Calculated properties

compound, case, theory, remark, result
Nb(CH3)3Cl2* dissociation to Nb(CH3)2Cl2* and CH3* on the Si-terminated NbSi2(10-12) surface at a precoverage of 5.2 I nm⁻², 1.53 nm² cell, rev-vdW-DF2, "this method missed its lab check on clean surfaces' barriers; the layer rearranges into a higher form than its reference, and a lower one may exist", "intrinsic activation energy of the surface step, from the adsorbed reactant 2.25 eV; E_a,app (from the gas-phase reactant) 1.60 eV"
reaction Rh(cyclo[CCH2CH2CHCHCH2CH2CH])(acac)* → Rh(acac)* + cyclo[CCH2CH2CHCHCH2CH2CH]* on Rh(211), acac: acetylacetonate, r²SCAN+rVV10//rev-vdW-DF2, "the same calculation in rev-vdW-DF2 missed its lab check; an adsorbate's ring lies on the surface, and has nearly left its metal; the slab's lower magnetic state isn't used", "intrinsic activation energy of the surface step, from the adsorbed reactant 0.08 eV"
reaction Ru(CH3)Cp(CO)2* → Ru(CH3)Cp(CO)* + CO* on Ru(0001) precovered with 10.1 H per nm², 1.59 nm² cell, optB88-vdW//rev-vdW-DF2, the same calculation in rev-vdW-DF2 missed its lab check on clean surfaces' barriers; the search may have missed a lower arrangement of the layer, "intrinsic activation energy of the surface step, from the adsorbed reactant 0.16 eV; E_a,app (from the gas-phase reactant) -2.19 eV; transition-state energy relative to that on the clean surface, both referenced to the gas phase 0.39 eV"
the reaction CH3CH(CH3)CH3* → CH3CH(CH2)CH3* + H* on Al/Cu-terminated θ-CuAl2(101), -, RPBE//rev-vdW-DF2, "the reactant is unbound in this method, so this means little", "intrinsic activation energy of the surface step, from the adsorbed reactant 1.79 eV"